Task: estimate the r2SCAN result for the (11-1) surface of Ba3La4O9 in Cc.
Answer: γ_surf 0.78 J m-2